Compound  Space group  Case  Functional  Remark  Result
cobalt disilicide  Fm-3m, #225  single additional Cl atom, Co-site kick-out, with the displaced Co kept in the cell  RPBE  not checked against measurements; probably only metastable against splitting into two defects  relative formation energy of Cl (most stable site = 0) under extreme Co-rich conditions, at which a native defect forms at no energy cost 0.56 eV; relative formation energy of Cl (most stable site = 0) under extreme Si-rich conditions, at which a native defect forms at no energy cost 1.20 eV; formation energy relative to the most stable Cl site, at the midpoint of the chemical potential range 0.75 eV
Al in bcc W at the Σ = 3 symmetric tilt boundary, GB plane (112), rotation axis [1-10]  -  0.74 nm² per solute atom  DFT (r2SCAN)  this method missed its lab check  segregation energy at the preferred site with respect to the substitutional position in bulk W (negative = exothermic) -0.19 eV
reaction Rh(EtCp)(CO)2* + H* → Rh(CO)2* + EtCpH* on Rh(111) precovered with 10.2 H per nm²  -  1.57 nm² cell, EtCpH: 1-ethylcyclopentadiene  optB88-vdW//rev-vdW-DF2  the same calculation in rev-vdW-DF2 missed its lab check on clean surfaces' barriers; the barrier may be too high, as the path starts above the reactants' lowest state  reaction barrier referenced to the separately adsorbed reactants 1.89 eV
first saddle point for oxidation of the Si-Si bond of SiH(SiH3)2-SiH3, a cluster model of silicon, by the HO2⁻ anion in water  -  2 further explicit waters, etchant at 1 mol/L, multistep oxidation; at this point: Si-O forms  ωB97M-V/SMD//B3LYP-D4  -  Si-Si Wiberg bond order (bond to the leaving group) 0.98; partial charge on the central Si from IAO population analysis 0.01 e; IAO charge on the leaving Si 0.46 e
H-covered (0001) surface of AlN  -  reaction AlCH3(g) + H* → AlH(CH3)* (insertion in a surface bond) at a surface Al atom, 3/4 ML H, 1.00 nm² supercell  HSE06-D3(BJ)//r2SCAN+rVV10  not checked against measurements  activation barrier from the adsorbed state 1.48 eV; saddle-point energy relative to the separated reactants -1.91 eV; backward reaction barrier 1.18 eV
individual Hf adatom at the Ir(111) B-step with triangular microfacets  -  -  transition-state theory on PBEsol with r2SCAN+rVV10's prefactor  the same calculation in r2SCAN+rVV10 missed its lab check on barriers  hop frequency per pathway on the terrace at 25 °C 190000 s⁻¹; hop frequency per pathway on the terrace at 100 °C 4.9e+06 s⁻¹; hop frequency per pathway on the terrace at 250 °C 2e+08 s⁻¹; hop frequency per pathway on the terrace at 400 °C 1.6e+09 s⁻¹
beta-Si3N4  P63/m  P on Si's site next to P on Si's site, net spin 1 μB at charge +1 and 0 μB at charge 0, in a metastable form at charge 0  DD-r2SCAN + one-dimensional multiphonon theory with HSE06 coupling  one charge is never the lowest (negative U); depends on where the coupling is taken; such values missed their lab check badly, and real capture can be far faster  hole-capture cross section of the 0 charge state at 300 K, direct multiphonon process 1.1e-22 cm²
aluminum trifluoride  -  PKA on the Al sublattice, α-AlF3, 6 F neighbours, 176-atom supercell at 0 K, PKA direction [0.3 0.7 -1 0.59], 9° from the closest bond direction, impact parameter 0.3 Å with the F atom 1.8 Å ahead, single trajectory at E_PKA = 67.5 eV  DFT (r2SCAN)  not checked against measurements  trajectory's peak potential energy above that of the defect-free crystal 46.66 eV
monoclinic zirconium oxide  -  Si dopant on a Zr site neighboring a Zr monovacancy, charge -4, C1 symmetry, local vibrational mode: the 2nd highest of 3, mainly a stretch of O-Si  HSE06 at r2SCAN's lattice  its lab check passed, but had no case like this  harm. freq. 1029 cm-1
gaseous H2NCH2CH2NH2  -  name: ethylenediamine  G0W0@ωB97X-D3(BJ)//ωB97X-D3(BJ)  -  negative of the energy of occupied level 7 relative to vacuum, counted from the highest, degenerate levels grouped 16.9 eV; negative of the energy of occupied level 8 relative to vacuum, counted from the highest, degenerate levels grouped 17.3 eV; negative of the energy of occupied level 9 relative to vacuum, counted from the highest, degenerate levels grouped 19.9 eV
hafnon (hafnium orthosilicate)  -  N dopant on an O site neighboring an O monovacancy, minimum-energy configuration at every charge state  DD-r2SCAN  not checked against measurements  relaxation volume (charge state +1, electron reservoir at the VBM) 2.4 Å³; relaxation volume of the defect with charge +1, electron chemical potential at the CBM 6.3 Å³; biaxial strain coefficient of the formation energy ((001) plane, tensile strain positive) in charge state +1, Fermi energy at the valence-band maximum -58 meV/%; rate of change of the formation energy with uniaxial-stress tensile strain along [100], q = +1, Fermi energy at the valence band edge, lowest value over orientations -91 meV/%; formation energy change per unit tensile strain under [100] uniaxial stress, highest value over orientations, q = +1, EF at the valence band maximum 36 meV/%
substitutional Ru replacing one Ti atom at a depth of 4.2 Å beneath the TiN(100) surface  -  -  r2SCAN+rVV10 on rescaled rev-vdW-DF2 geometries  the same calculation in rev-vdW-DF2 missed its lab check on pure metals  substitution energy of Ru for Ti relative to bulk Ru and bulk Ti 5.33 eV